compound; symmetry; case; theory; remark; result; experimental value
Ni3Ga2Ge; P6/mmm, no. 191; -; r2SCAN; -; bulk modulus 149 GPa; -
GeSi; I-4m2, no. 119; -; HSE06; -; calculated energy gap 0.86 eV; Si0.5Ge0.5 (alloy, amorphous): optical gap = 1.43 eV (film, hydrogenated a-Si,Ge:H, about 50 at.% Ge, magnetron sputtered, Tauc plot)
magnesium thiogallate; I-42m, no. 121; -; r2SCAN+rVV10; -; "density 3.21 g/cm^3; cohesive energy of the solid 3.94 eV/atom"; -
CaCo2Si2; I4/mmm, no. 139; -; r2SCAN with the RPA's correction; -; RPA-corrected average energy of a set of vacancies 2.38 eV; -
Sr2MgGeTe; P63/mmc, no. 194; -; r2SCAN+rVV10; -; calculated energy gap 0.64 eV; -
K2Th3As3S2; I4/mmm, no. 139; -; r2SCAN+rVV10; -; volume per atom 28.3 Å³/atom; -
Ni2Sn4Te; R-3m, no. 166; -; r2SCAN; -; "density 7.46 g/cm^3; energy above the lowest-energy combination of other phases 107 meV atom⁻¹; cohesive energy of the solid 3.61 eV/atom; density of states at the Fermi level 0.52 per eV per atom"; -
Na2ZnSiTe4; I-42m, no. 121; -; r2SCAN+rVV10; -; calculated smallest direct gap 0.95 eV; -
La10Cu7O22; Cmmm, no. 65; -; r2SCAN+U+rVV10; -; ΔE_f -2.68 eV/atom; -
lead selenate; I41/amd, no. 141; -; r2SCAN+rVV10; -; net magnetization 0.00 μ_B/atom; -
PbNd6O4(PO4)4; P-1, no. 2; (-211) facet, against: InP; HSE06, as a correction to r2SCAN; 4f levels left out; IP_HSE06 7.21 eV; -
vanadium dioxyfluoride; Cmcm, no. 63; -; r2SCAN+rVV10; -; "modulus of rigidity 44 GPa; elastic modulus (E) 105 GPa"; -
ZnHf2O5; Cmcm, no. 63; -; HSE06; -; calculated smallest direct gap 5.76 eV; -
Bi2GeO5; Cmc21, no. 36; -; r2SCAN; -; bulk modulus 67 GPa; -
Li3BiNi2O6; Fddd, no. 70; elements: metals; r2SCAN+U; -; lowest formation energy of an A_B + B_A antisite defect pair 0.28 eV; -
Ti5AlBi3; P63/mcm; -; r2SCAN; -; ΔE_f -0.24 eV/atom; -